a free-standing (10-10) film of 6 cation layers cut from wurtzite (P63mc) AlN, 3×2 cell, bare, doped with 1 In for Al per 92 Å² cell, dopants in the second cation layer by r2SCAN+rVV10 (remark: not checked against measurements) -> average change in bond vectors upon doping, cation layer 1 counted from the surface near the dopants 0.05 Å, average change in bond vectors upon doping, cation layer 2 counted from the surface near the dopants 0.06 Å, average change in bond vectors upon doping, cation layer 3 counted from the surface near the dopants 0.02 Å, average change in bond vectors upon doping, cation layer 4 counted from the surface near the dopants 0.00 Å, average change in bond vectors upon doping, cation layer 5 counted from the surface near the dopants 0.00 Å, average change in bond vectors upon doping, cation layer 6 counted from the surface near the dopants 0.00 Å
a free-standing (001) film of 6 cation layers cut from polar orthorhombic (Pca21) HfO2, polar axis c, 1×2 cell, with 2 × (OH⁻ added on the positive face and H⁺ added on the negative face), doped with 1 Y for Hf and 1 interstitial H per 52 Å² cell, dopants in the outermost cation layer at the polarization's positive face by r2SCAN+rVV10 (remark: not checked against measurements) -> average bond-vector distortion on doping, cation layer 1 counted from the P⁺ face 0.23 Å, average bond-vector distortion on doping, cation layer 2 counted from the P⁺ face 0.11 Å, average bond-vector distortion on doping, cation layer 3 counted from the P⁺ face 0.04 Å, average bond-vector distortion on doping, cation layer 4 counted from the P⁺ face 0.01 Å, average bond-vector distortion on doping, cation layer 5 counted from the P⁺ face 0.01 Å, average bond-vector distortion on doping, cation layer 6 counted from the P⁺ face 0.00 Å
a free-standing (0001) film of 6 cation layers cut from hexagonal (P-3m1) La2O3, indexed on a 3.9 × 3.9 × 6.1 Å cell, 2×2 cell, bare, doped with 1 Hf for La and 1 N for O per 53 Å² cell, dopants in the outermost cation layer by r2SCAN+rVV10 (remark: not checked against measurements; includes a lasting rearrangement of the host) -> average change in bond vectors upon doping, cation layer 1 counted from the surface near the dopants 1.61 Å, average change in bond vectors upon doping, cation layer 2 counted from the surface near the dopants 0.62 Å, average change in bond vectors upon doping, cation layer 3 counted from the surface near the dopants 0.26 Å, average change in bond vectors upon doping, cation layer 4 counted from the surface near the dopants 0.05 Å, average change in bond vectors upon doping, cation layer 5 counted from the surface near the dopants 0.02 Å, average change in bond vectors upon doping, cation layer 6 counted from the surface near the dopants 0.02 Å
7-cation-layer free-standing (0001) slab of hexagonal wurtzite ZnO (P63mc), 2×2 cell, with 2 × (OH⁻ added on the positive face and H⁺ added on the negative face), doped with 1 Mg for Zn per 36 Å² cell, dopants in the outermost cation layer at the polarization's negative face by r2SCAN+rVV10 (remark: not checked against measurements) -> average bond-vector distortion on doping, cation layer 1 counted from the P⁺ face 0.00 Å, average bond-vector distortion on doping, cation layer 2 counted from the P⁺ face 0.00 Å, average bond-vector distortion on doping, cation layer 3 counted from the P⁺ face 0.00 Å, average bond-vector distortion on doping, cation layer 4 counted from the P⁺ face 0.00 Å, average bond-vector distortion on doping, cation layer 5 counted from the P⁺ face 0.01 Å, average bond-vector distortion on doping, cation layer 6 counted from the P⁺ face 0.02 Å
a free-standing (-111) film of 6 cation layers cut from monoclinic (P21/c) Hf0.5Zr0.5O2, Hf and Zr in alternate planes, bare, doped with 2 Nd for Hf and 1 O vacancy per 44 Å² cell, dopants in the outermost cation layer by r2SCAN+rVV10 (remark: not checked against measurements) -> average change in bond vectors upon doping, cation layer 1 counted from the surface near the dopants 0.52 Å, average change in bond vectors upon doping, cation layer 2 counted from the surface near the dopants 0.08 Å, average change in bond vectors upon doping, cation layer 3 counted from the surface near the dopants 0.02 Å, average change in bond vectors upon doping, cation layer 4 counted from the surface near the dopants 0.01 Å, average change in bond vectors upon doping, cation layer 5 counted from the surface near the dopants 0.00 Å, average change in bond vectors upon doping, cation layer 6 counted from the surface near the dopants 0.00 Å
unsupported 6-cation-layer HfO2 (-111) slab cleaved from the monoclinic P21/c phase, bare, doped with 2 Gd for Hf and 1 O vacancy per 44 Å² cell, dopants in the outermost cation layer by r2SCAN+rVV10 (remark: not checked against measurements) -> average change in bond vectors upon doping, cation layer 1 counted from the surface near the dopants 0.47 Å, average change in bond vectors upon doping, cation layer 2 counted from the surface near the dopants 0.08 Å, average change in bond vectors upon doping, cation layer 3 counted from the surface near the dopants 0.02 Å, average change in bond vectors upon doping, cation layer 4 counted from the surface near the dopants 0.01 Å, average change in bond vectors upon doping, cation layer 5 counted from the surface near the dopants 0.01 Å, average change in bond vectors upon doping, cation layer 6 counted from the surface near the dopants 0.01 Å
free-standing α-Al2O3(0001) slab (corundum, R-3c) with 7 cation layers, indexed on a 4.8 × 4.8 × 13.0 Å cell, 2×2 cell, bare, doped with 1 La for Al per 78 Å² cell, dopants in the middle layers by r2SCAN+rVV10 (remark: not checked against measurements) -> mean change on doping in the bond vectors of cation layer 1, counted from the surface, mean of both faces 0.02 Å, mean change on doping in the bond vectors of cation layer 2, counted from the surface, mean of both faces 0.03 Å, mean change on doping in the bond vectors of cation layer 3, counted from the surface, mean of both faces 0.08 Å, mean change on doping in the bond vectors of cation layer 4, counted from the surface, mean of both faces 0.17 Å
unsupported 6-cation-layer ZrO2 (111) slab cleaved from the monoclinic P21/c phase, bare, doped with 2 N for O and 1 O vacancy per 49 Å² cell, dopants in the middle layers by r2SCAN+rVV10 (remark: not checked against measurements) -> mean change on doping in the bond vectors of cation layer 1, counted from the surface, mean of both faces 0.04 Å, mean change on doping in the bond vectors of cation layer 2, counted from the surface, mean of both faces 0.07 Å, mean change on doping in the bond vectors of cation layer 3, counted from the surface, mean of both faces 0.27 Å